Calculated properties

formula, case, theory, remark, "highest defect-mode frequency in the harmonic, fixed-host approximation [cm-1]", QTAIM charge of that N atom [e]
N occupying the oxygen site in amorphous 1:1:4 In-Ga-Zn oxide, "charge -1, as a nitride ion, with N bonded to Ga at 1.83 Å, Zn at 1.85 Å, Zn at 1.90 Å", r2SCAN, a learned potential made the glass; in a larger cell the conduction band may take its electrons, 739, -1.53